Si-N hydrolysis in Si(OSiH<sub>3</sub>)<sub>2</sub>(OH)-NHSiH<sub>3</sub> (SiON cluster model, aqueous, H<sub>3</sub>PO<sub>4</sub>-assisted), 3 further explicit waters, etchant at 1 mol/L, associative path / r²SCAN-D4/SMD//B3LYP-D4 (remark: this method missed its lab check; in ωB97M-V/SMD it lies below a neighboring minimum, so is no barrier from that side) / Gibbs energy of the second transition state relative to the separated reactants (H transfer, 25 °C) 26.7 kJ/mol / Gibbs energy of the third transition state relative to the separated reactants (Si-N breaks, 25 °C) 25.1 kJ/mol
reaction in which peracetic acid oxidizes the Si–Ge bond of the SiGe model cluster Si(OH)<sub>3</sub>–GeH<sub>3</sub> in water, 3 further explicit waters, etchant at 1 mol/L, multistep oxidation / PBE0-D3(BJ)/SMD//B3LYP-D4 (remark: this method missed its lab check; in ωB97M-V/SMD it lies below a neighboring minimum, so is no barrier from that side) / Gibbs energy of the second transition state relative to the separated reactants (H transfer, 25 °C) 53.8 kJ/mol
cleavage of the Si–O bond in Si(OSiH<sub>3</sub>)<sub>2</sub>(CH<sub>3</sub>)-OSiH<sub>3</sub>, a molecular model of low-k organosilicate glass, by the H<sub>2</sub>F<sub>3</sub>⁻ ion in water, 3 further explicit waters, etchant at 1 mol/L, associative path / LC-ωPBE-D3(BJ)/SMD//B3LYP-D4 (remark: this method missed its lab check; in ωB97M-V/SMD it lies below a neighboring minimum, so is no barrier from that side) / Gibbs energy of the second transition state relative to the separated reactants (Si-O breaks and 2 H transfers, 25 °C) 65.6 kJ/mol
breaking of the Y-O bond in a cluster model of Y<sub>2</sub>O<sub>3</sub>, YF<sub>2</sub>(H<sub>2</sub>O)-OY(OH)<sub>2</sub>(H<sub>2</sub>O), on reaction with HCl in the aqueous phase, 3 further explicit waters, etchant at 1 mol/L, its parts already together, a path on which the metal first binds the new group / PBE0-D3(BJ)/SMD//B3LYP-D4 (remark: this method missed its lab check; in ωB97M-V/SMD it lies below a neighboring minimum, so is no barrier from that side; includes the metal's uptake of water; the metal may hold too few waters; forms with a further bridge, which can be much lower, were left out) / Gibbs energy of the second transition state relative to the separated reactants (Y-O breaks, 25 °C) -90.1 kJ/mol